Simulation summary

With rev-vdW-DF2, we obtain for splitting of chemisorbed TaCl5 into adsorbed TaCl4 and a chlorine adatom on Al-terminated Al3Ta(110) (remark: this method missed its lab check; the program warned about an electronic state) a barrier height from the adsorbed reactant to the transition state of 0.28 eV and a transition-state energy relative to the gas-phase reactant of -2.02 eV. Calculations on an O atom (bonded to 1 Ga and 2 Zn; 3.94 Å from the defect) at an O vacancy holding one H (charge -1; as H on metal; the missing O was bonded to 1 In, 1 Ga and 2 Zn; nearest metals Zn at 2.1 Å, In at 2.3 Å, Zn at 2.3 Å, Ga at 2.5 Å and Ga at 3.4 Å) in amorphous InGaZnO_x (In/Ga/Zn molar ratio 1/1/2) with DFT-r2SCAN (remark: not checked against measurements; a learned potential made the glass; metals trap two of the electrons, and in HSE06 such forms are almost never as stable as charge +1; includes a lasting rearrangement of the glass; without the cell's charged background, about 0.2 eV higher per unit of positive charge; with the core hole its sign may differ) yield an initial-state O 1s core-level shift (CLS) from the mean O binding energy in the defect-free film of -0.60 eV and an initial-state chemical shift of the O 1s XPS binding energy from the same atom's defect-free value of -0.18 eV. With RPBE on r²SCAN+rVV10 geometries, we obtain for a shorted capacitor of polar (Pca21) HfO2 (001) between Ta-ended TaC(111) electrodes (8 cation planes thick, rock-salt TaC strained to fit the film, abrupt single-domain model, polarization counted from cubic fluorite) (remark: the same calculation in HSE06 missed its lab check) an electron Schottky barrier height with polarization pointing away from the interface of 1.29 eV, an n-type Schottky barrier with polarisation pointing towards the interface of 1.89 eV, a p-type Schottky barrier with polarisation pointing away from the interface of 3.31 eV and a hole Schottky barrier height with polarization pointing toward the interface of 2.72 eV. Calculations on CH3NCH2 on Si-terminated h-MoSi2(10-11) with rev-vdW-DF2 (remark: this method missed its lab check on binding energies) yield a harmonic ΔG_ads at 200 °C, 10 Pa of -0.54 eV, a harmonic ΔG_ads at 300 °C, 10 Pa of -0.26 eV and a harmonic ΔG_ads at 400 °C, 10 Pa of 0.02 eV.